| compound | space group | system | theory | remark | result |
|---|---|---|---|---|---|
| tetragonal AlBeHgCuTe₄ | No. 82 | H in an interstitial position (Hᵢ) | r²SCAN, against HSE06's band edges | - | E_C − E_D 1.35 eV; acceptor ionization energy ΔE_A from the valence band edge 0.40 eV; depth of the deepest CTL from the closest band edge 0.40 eV; formation energy of H_i⁺ at the VBM 1.38 eV |
| monoclinic Be₂CdMgS₄ | No. 7 | S-site P (PS) | r²SCAN, against HSE06's band edges | - | E_C − E_D 2.99 eV; acceptor ionization energy ΔE_A from the valence band edge 1.46 eV; depth of the deepest CTL from the closest band edge 1.46 eV; peak position of the acceptor luminescence band 2.19 eV; classical barrier for nonradiative carrier capture 2.33 eV |
| rhombohedral Ca₃GeO | No. 166 | H in an interstitial position (Hᵢ) | r²SCAN, against HSE06's band edges | - | E_C − E_D 0.94 eV; acceptor ionization energy ΔE_A from the valence band edge 0.29 eV; depth of the deepest CTL from the closest band edge 0.29 eV; formation energy of H_i⁺ at the VBM 0.80 eV |
| GaB3As4 | I-42m | interstitial H | r²SCAN+rVV10, against HSE06's band edges | - | E_C − E_D 0.90 eV; acceptor ionization energy ΔE_A from the valence band edge 0.56 eV; depth of the deepest CTL from the closest band edge 0.56 eV; formation energy of H_i⁺ at the VBM 2.09 eV |
| monoclinic VUKO₆ | No. 14 | O-site N (N_O) | r²SCAN, against HSE06's band edges | - | E_C − E_D 2.34 eV; depth of the deepest CTL from the closest band edge 1.75 eV; dopant acceptor ionization energy E_A − E_V 1.75 eV |
| orthorhombic TiSrBaO₄ | No. 62 | Sr-site La (LaSr) | a hydrogen-like model (on r²SCAN's band mass) | a hydrogen-like estimate | E_C − E_D 0.00 eV; depth of the deepest CTL from the closest band edge 0.00 eV |
| tetragonal hafnium germanate | No. 88 | Mg in an interstitial position (Mgᵢ) | r²SCAN, against HSE06's band edges | - | E_C − E_D 1.55 eV; depth of the deepest CTL from the closest band edge 1.55 eV |
| tetragonal La₂PbS₄ | No. 122 | H in an interstitial position (Hᵢ) | r²SCAN, against HSE06's band edges | - | E_C − E_D 0.88 eV; acceptor ionization energy ΔE_A from the valence band edge 1.91 eV; depth of the deepest CTL from the closest band edge 0.88 eV |